Computed values

substrate-free HfO2 film 8 cation layers thick, cut parallel to the (110) plane of the monoclinic P21/c crystal, with 5 H2O taken up on each face per 38 Å² cell / LDA on r²SCAN+rVV10 geometries (remark: the same calculation in r2SCAN+rVV10 missed its lab check) / E_surf (mean of both faces, relative to the crystal and free H2O at 0 K): -1.50 J m⁻² / E_ads per H2O on the clean slab (negative if exothermic): -1.522 eV
substrate-free Hf0.5Zr0.5O2 film 8 cation layers thick, cut parallel to the (-101) plane of the monoclinic P21/c crystal, Hf and Zr in alternate planes, at +3% biaxial strain, bare / HSE06 on r²SCAN+rVV10 geometries (remark: not checked against measurements) / E_surf (mean of both faces, relative to the equally strained crystal): 1.25 J m⁻² / ΔE vs. unstrained bulk m-phase (P21/c): 445.9 meV per cation / bulk energy difference ΔE (equally strained parent crystal minus unstrained monoclinic P21/c): 82.8 meV per cation / absolute vacuum-level difference between the two surfaces: 0.00 eV
substrate-free ZrO2 film 5 cation layers thick, cut parallel to the (-111) plane of the monoclinic P21/c crystal, at +1.5% biaxial strain, bare / r²SCAN on r²SCAN+rVV10 geometries (remark: not checked against measurements) / E_surf (mean of both faces, relative to the equally strained crystal): 1.20 J m⁻² / ΔE vs. unstrained bulk m-phase (P21/c): 353.7 meV per cation / bulk energy difference ΔE (equally strained parent crystal minus unstrained monoclinic P21/c): 11.7 meV per cation / absolute vacuum-level difference between the two surfaces: 0.00 eV
freestanding rutile-type TiO2 (P42/mnm) nanosheet with (101) faces and a thickness of 4 cation layers, bare / r²SCAN on r²SCAN+rVV10 geometries (remark: not checked against measurements) / E_surf (mean of both faces): 1.21 J m⁻² / absolute vacuum-level difference between the two surfaces: 0.00 eV